First-principles data

Within hybrid DFT (HSE06), Y6Ru4AgAu [I4/mmm, No. 139] is found to have an incompressibility of 100 GPa.
Within PET-OMat-S (machine-learned potential), Li3TaTe4 [P-43m, No. 215] is found to have an incompressibility of 8 GPa.
HfPtSi [Pnma, No. 62] was studied in DFT-PBEsol, where its incompressibility equals 210 GPa.
Within rVV10, Ti3Se2S4 [C2/m] is found to have an incompressibility of 40 GPa.
TaMoN2 [Cmc2_1, No. 36] was studied in PET-OMAD-S (machine-learned potential), where its incompressibility equals 333 GPa.
Within SevenNet-0 (machine-learned potential), Mg3GeTe4 [I-42m, No. 121] is found to have an incompressibility of 38 GPa.
RbCuTe [P6_3/mmc, No. 194] was studied in DFT-PBEsol, where its incompressibility equals 33 GPa.
Pd3In [Pm-3m, No. 221] was studied in DFT-PBEsol, where its incompressibility equals 173 GPa.
SnSi2Ge3 [Cm, No. 8] was studied in DFT-PBEsol, where its incompressibility equals 70 GPa.
Hg5SSe3Te [R3m, No. 160] was studied in PET-MAD-S 1.6 (machine-learned potential), where its incompressibility equals 45 GPa.
Within hybrid DFT (HSE06), Ti2HfN3 [Immm, No. 71] is found to have an incompressibility of 289 GPa.
Within DFT-PBEsol, Li2Ca2BrCl5 [P1, No. 1] is found to have an incompressibility of 27 GPa.
Y3InO [Pm-3m, No. 221] was studied in PET-OMAD-S (machine-learned potential), where its incompressibility equals 84 GPa.
BaTaP2 [R-3m] was studied in PET-OMat-S (machine-learned potential), where its incompressibility equals 84 GPa.
InSiS3 [P-31m, No. 162] was studied in PET-MAD-S 1.6+D3(BJ) (machine-learned potential), where its incompressibility equals 37 GPa.
TaVSn [Imma, No. 74] was studied in DFT-PBEsol, where its incompressibility equals 174 GPa.
H6O2ICl [R3m, No. 160] was studied in rVV10, where its incompressibility equals 13 GPa.
TlCdRhI6 [P312, No. 149] was studied in DFT-PBEsol, where its incompressibility equals 18 GPa.
HfTiMo2Si4 [Pm, No. 6] was studied in PET-MAD-S 1.6 (machine-learned potential) (remark: doubtful: it relaxed to a cell whose proportions differ from the given one's by over 8%), where its incompressibility equals 175 GPa.
Within PET-MAD-S 1.6 (machine-learned potential), B3NP2 [Imm2, No. 44] is found to have an incompressibility of 202 GPa.
Within DFT-PBEsol, SnRuGe [F-43m, No. 216] is found to have an incompressibility of 130 GPa.
Within PET-OMAD-S (machine-learned potential), CdPbSn2Te4 [P2/m] is found to have an incompressibility of 43 GPa.
Within PET-MAD-S 1.6+D3(BJ) (machine-learned potential), CdGaAlSTeSe2 [P1] is found to have an incompressibility of 38 GPa.
Mg3ZnO2S2 [C2] was studied in HISS, where its incompressibility equals 95 GPa.
Within MACE-MPA-0 (machine-learned potential), Zn6HfO8 [Fm-3m, No. 225] is found to have an incompressibility of 143 GPa.
SnSi5 [P3m1, No. 156] was studied in PET-MAD-S 1.6 (machine-learned potential), where its incompressibility equals 76 GPa.
Within DFT-PBEsol, Zr2PtPdGe2 [P-6m2] is found to have an incompressibility of 161 GPa.
TaVSi2P2 [P4mm, No. 99] was studied in hybrid DFT (HSE06), where its incompressibility equals 188 GPa.
Within PET-OMat-S (machine-learned potential), InGa4PSb4 [R3m, No. 160] is found to have an incompressibility of 45 GPa.
Within PET-OMAD-S (machine-learned potential), dhcp Pd [P63/mmc] is found to have an incompressibility of 198 GPa. In experiments on Pd (fcc, Fm-3m), the bulk modulus is 187 GPa.
Mg2LaYPd2Si4 [C222, No. 21] was studied in PET-OMAD-S (machine-learned potential), where its incompressibility equals 99 GPa.
BiSeI [P63mc] was studied in PET-OMAD-S+D3(BJ) (machine-learned potential), where its incompressibility equals 29 GPa.